HSE06 hybrid DFT predicts that the (10-10) surface of Ag5Al in P-3m1 (10.0 Å film) (remark: doubtful: it includes the strain energy of another functional's geometry) has a surface energy of 0.84 J/m2.
r2SCAN meta-GGA predicts that CaMg4Ag2 in P42/mnm has a volume of 22.7 Å³/atom.
HSE06 hybrid DFT predicts that a substitutional In impurity at the Bi site (In_Bi) in YAuBi2 in P4/mmm, tetragonal (1 in 16) (remark: doubtful: the cells may differ in a second way, such as a distortion that only some of them made, so their differences needn't come from the stated change) has a substitution energy of -0.18 eV.
DFT-LDA gives the (110) surface of Hf2NiAg3 in P4mm (9.7 Å film) a density of states within about 0.2 eV of the Fermi level of 0.670 states/eV per atom and a largest spin moment on one atom of 0.000 μB.
r2SCAN meta-GGA predicts that the (0 1 0) ytterbium(II) bromide surface in Pbcn, orthorhombic (8.1 Å film) has a computed smallest direct gap of 0.884 eV.
DFT (PBEsol) predicts that a neutral Ga vacancy defect (Vac_Ga) in RhZn2Ga in P4/mmm, tetragonal (32-atom cell) has a density of states within about 0.4 eV of the Fermi level of 0.427 states/eV per atom.
r2SCAN meta-GGA predicts that the (1 0 0) ZrGa2Al surface in I-4m2, tetragonal (5.8 Å film) has a mean distance to the nearest neighbour of 2.673 Å, a distance between the film's outermost nuclei of 4.016 Å and a shortest distance between two atoms of 2.612 Å.
r2SCAN meta-GGA gives Co substituting for Ag (site 1 of 2) in BeAg2SiSe4 in I-4 (1 in 10) a lattice constant a of 5.859 Å, a lattice constant c of 10.28 Å, a mean distance from the doped site to its 4 nearest neighbours of 2.440 Å and a change in volume per atom of -1.294 %.
DFT-LDA gives a neutral Y vacancy defect (Vac_Y) in Ca3Y3AgS8 in R-3m, rhombohedral (30-atom cell) a net spin moment of the cell of 0.990 μB and a largest spin moment on one atom of 0.225 μB.
r2SCAN meta-GGA predicts that a substitutional Zn impurity at the Ga site (Zn_Ga) (site 2 of 8) in Ga8P5As3 in P3m1, trigonal (1 in 24) has a substitution energy of 0.89 eV.
HISS predicts that the (001) surface of FeAsSe in P21/c (10.8 Å film) has an electron affinity of 4.14 eV.
r2SCAN meta-GGA gives Se substituting for O (site 3 of 4) in Ba2VO4 in P21/c (1 in 16) a lattice constant a of 6.088 Å, a lattice constant b of 7.998 Å, a lattice constant c of 11.98 Å, a mean distance from the doped site to its nearest neighbour of 2.317 Å and a change in volume per atom of 5.542 %.
BEEF-vdW predicts that a substitutional Ga impurity at the Al site (Ga_Al) (site 4 of 4) in CaMg3Al8 in P3m1, trigonal (1 in 24) (remark: doubtful: it includes the strain energy of another functional's geometry) has a substitution energy of -0.11 eV.
DFT-LDA gives a neutral In antisite on the Au site (In_Au) (next to 4 Ag and 4 In) in Au3Ag2In4 in P3m1, trigonal (36-atom cell, from the pure elements) (remark: doubtful: it includes the strain energy of another functional's geometry) a formation energy of 0.16 eV.
HSE06 hybrid DFT gives the (11-20) Ru3PtAl4 surface in R-3m, rhombohedral (4.2 Å film) a computed band gap of 0.00 eV.
HISS predicts that a substitutional Mo impurity at the Zn site (Mo_Zn) in zinc telluride in F-43m, cubic (1 in 16) has a computed gap between filled and empty levels of 2.189 eV.
DFT (PBEsol) predicts that the (10-10) surface of AgCuF6 in R-3 (4.5 Å film) has a surface energy of 0.35 J/m2.
HISS gives a two-dimensional crystal of SnTeS4 an ionization energy of 6.64 eV.
vdW-DF-cx predicts that a neutral Cd self-interstitial (Cd_i) in Cd8S7Se in Pmm2, orthorhombic (32-atom cell, from the pure elements) (remark: doubtful: it includes the strain energy of another functional's geometry) has a formation energy of 2.44 eV.
HSE06 hybrid DFT gives the (11-20) Y2Ga2Se surface in R-3m, rhombohedral (8.2 Å film) a density of states within about 0.2 eV of the Fermi level of 0.364 states/eV per atom.
HSE03 predicts that the (10-10) MgCu3Zn2 surface in P63/mmc, hexagonal (10.8 Å film) (remark: doubtful: it includes the strain energy of another functional's geometry) has a surface energy of 1.41 J/m2.
HSE06 hybrid DFT predicts that the (11-20) HfZrC surface in P3m1, trigonal (8.2 Å film) (remark: doubtful: it includes the strain energy of another functional's geometry) has a surface energy of 2.46 J/m2.
r2SCAN meta-GGA predicts that TlLaIn2Cl6 in R3, rhombohedral (remark: doubtful: it relaxed to a cell whose proportions differ from the given one's by over 8%) has a median energy of the optical transitions of 6.655 eV.
DFT-LDA predicts that the neutral H interstitial (H_i) in BaIrSbO6 in P312, trigonal (27-atom cell) has a net spin moment of the cell of 5.003 μB and a largest spin moment on one atom of 0.998 μB.
r2SCAN meta-GGA gives a neutral Nb vacancy defect (Va_Nb) (site 2 of 2) in Nb2WVS8 in Pmm2, orthorhombic (24-atom cell, from the pure elements) (remark: doubtful: it includes the strain energy of another functional's geometry) a formation energy of 5.02 eV.
HSE06 hybrid DFT gives a substitutional Os impurity at the Fe site (Os_Fe) in ScFeAl5 in P4/mmm, tetragonal (1 in 4) a density of states within about 0.4 eV of the Fermi level of 0.285 states/eV per atom.
HSE06 hybrid DFT predicts that RuSn2 in I4/mcm, tetragonal has a density of states within about 0.4 eV of the Fermi level of 0.454 states/eV per atom.
r2SCAN meta-GGA gives the (1 0 0) CoTi2Si2 surface in P4/mbm, tetragonal (8.8 Å film) a computed band gap of 0.00 eV.
optB88-vdW gives CaAuAl in Pnma a density of states within about 0.4 eV of the Fermi level of 0.446 states/eV per atom.
HSE06 hybrid DFT gives Al11InSb12 in Cm, monoclinic a volume of 23.3 Å³/atom.
HSE06 hybrid DFT gives a substitutional La impurity at the Y site (La_Y) in CaYSn2 in P4/mmm, tetragonal (25% La) a density of states within about 0.4 eV of the Fermi level of 0.471 states/eV per atom.
DFT (PBEsol) predicts that a substitutional Cd impurity at the In site (Cd_In) in IGZO in R3m, rhombohedral (1 in 4) has a substitution energy of 2.85 eV.